Calculated properties

Crystal & Space group & System & experiment & Functional & Remark & Result \\
\hline
F$_{3}$I & Cmc2$_{1}$, No. 36 & at 2 GPa & - & DSH & - & calculated lowest direct bandgap 4.409 eV \\
CuRhScSi & F-43m, No. 216 & - & - & DFT (PBEsol) & - & lowest optical phonon frequency at Γ (imaginary shown as negative) 102.4 cm⁻¹ \\
CCsN & Pmmn, No. 59 & - & - & DFT-LDA & without LO-TO splitting & ω$_{max}$(Γ) 2117 cm⁻¹ \\
AgAuBi$_{2}$Sr$_{2}$ & Cm, No. 8 & - & - & PET-MAD-S 1.6 (machine-learned potential) & - & B$_{0}$ 40 GPa \\
Hg$_{2}$SeTe & P3m1, No. 156 & +2.25% uniaxial deformation along [1-100], cell otherwise fixed & - & PET-OMAD-S (machine-learned potential) & - & E(ε) − E(0) 3.081 meV per atom; applied uniaxial stress (σ > 0 for tension) 1.348 GPa \\
monoclinic HfO2 & P21/c & at 6 GPa & HfO2 (monoclinic, P21/c) at ambient pressure: band gap = 5.7 eV & hybrid DFT (HSE06) & - & calculated E$_{g}$ 5.80 eV \\
FGaS & R3m, No. 160 & at 2 GPa & - & HSE06+D3 & - & calculated E$_{g}$ 4.71 eV \\
Ag$_{4}$HfSTe$_{3}$ & Cm, No. 8 & - & - & WC & doubtful: it includes the strain energy of another functional's geometry & formation energy from the elements -0.25 eV per atom \\
O$_{6}$SeTe & R-3, No. 148 & +2.4% uniaxial deformation along [0001], cell otherwise fixed & - & N12-SX & - & calculated E$_{g}$ 2.34 eV \\
Cr$_{4}$MoSc & F-43m, No. 216 & - & - & DFT (PBEsol) & - & formation energy from the elements 0.04 eV per atom \\
Bi$_{2}$CdSn & I-42d, No. 122 & - & - & SCAN & - & calculated E$_{g}$ 0.00 eV \\
AgCu$_{3}$Rh & Cm, No. 8 & - & - & MACE-MPA-0 (machine-learned potential) & - & B$_{0}$ 132 GPa \\
Bi$_{2}$HfO$_{6}$Sr & R3, No. 146 & - & - & HISS & - & calculated lowest direct bandgap 4.954 eV \\
AgAlHg$_{2}$S$_{4}$ & I-42m, No. 121 & - & - & DFT (r2SCAN) & - & V/N 23.5 Å³ per atom \\
Cu$_{2}$F$_{6}$Sr & P-31m, No. 162 & with the lattice vectors of SrNi$_{2}$F$_{6}$ & - & DFT (r2SCAN) & - & net magnetic moment μ 0.22 μB per atom \\
Cs2TlInF6 & Fm-3m & - & - & DD-RSH-CAM & - & calculated E$_{g}$ 7.43 eV \\